Q: What does r2SCAN meta-GGA give for LiEu2(CN2)Br3 (Fd-3m, No. 227)?
A: The E_form is -1.6 eV atom⁻¹.

Q: What does r2SCAN+rVV10 give for SrYAgTe3 (Cmcm, No. 63)?
A: The slope of Eg versus pressure is -48.4 meV/GPa, the calculated dE_g/d ln V is 2.01 eV, the calculated V(∂Eg^dir/∂V) is 1.13 eV and the modulus of hydrostatic compression is 41.6 GPa.

Task: estimate the r2SCAN meta-GGA result for DyCr2Ge2 (I4/mmm, No. 139).
Answer: average interband ε₂ between 800 and 2500 nm 20

Q: What does r2SCAN meta-GGA give for TaMnFe2C (P4/mmm)?
A: The mean Bader atomic volume of tantalum is 14.3 Å^3, the mean Bader atomic volume of manganese is 11.0 Å^3, the mean Bader atomic volume of iron is 11.1 Å^3 and the mean Bader atomic volume of carbon is 8.5 Å^3.

Q: What does r2SCAN meta-GGA give for Mg4Pd7Si6 (Im-3m, No. 229)?
A: The unscreened free-electron (Drude) plasma energy is 2.53 eV, the lowest plasmon frequency is 17.94 eV, the −ε1/ε2 at 633 nm is 0.35, the total solar absorptance of an opaque surface is 37 %, the visible light transmittance of a 10 nm film is 19 % and the average interband ε₂ between 800 and 2500 nm is 43.

Task: estimate the r2SCAN+rVV10 result for K2Cu2TiTe4 (C222, No. 21).
Answer: me* 0.91 m₀

Task: estimate the r2SCAN meta-GGA result for CaV2TeO8 (C2/m, No. 12).
Answer: ⟨q_Bader⟩(Ca) 1.67 e, ⟨q_Bader⟩(V) 2.25 e, ⟨q_Bader⟩(Te) 2.54 e and ⟨q_Bader⟩(O) -1.09 e

Task: estimate the r2SCAN meta-GGA result for LaGdOs2P2O2 (P4mm, No. 99).
Answer: abs(m_spin) on Gd (SOC) 6.82 μ_B

Q: What does r2SCAN meta-GGA give for Y3Au (Pnma, No. 62)?
A: The elastic stiffness C11 is 83.6 GPa, the elastic stiffness C12 is 27.8 GPa, the elastic stiffness C13 is 39.5 GPa, the elastic stiffness C22 is 75.9 GPa, the elastic stiffness C23 is 41.8 GPa and the elastic stiffness C33 is 92.8 GPa.

Q: What does r2SCAN meta-GGA give for CaPd5Sb3 (Cmcm, No. 63)?
A: The 4d orbital population per Pd atom (occupied states) is 9.4, the band center ε_4d − EF of occupied Pd states is -3.27 eV, the 5s orbital population per Sb atom (occupied states) is 1.6, the band center ε_5s − EF of occupied Sb states is -10.07 eV, the 5p orbital population per Sb atom (occupied states) is 3.6 and the band center ε_5p − EF of occupied Sb states is -3.74 eV.

Q: What does r2SCAN meta-GGA give for Sr3Mg2Ag4 (C2/m, No. 12)?
A: The elastic stiffness C46 is -2.0 GPa.

Q: What does HSE06 hybrid DFT give for C5H2Cl3N (P21/c)?
A: The calculated Eg (direct) is 4.50 eV and the calculated Eg (with SOC) is 4.33 eV.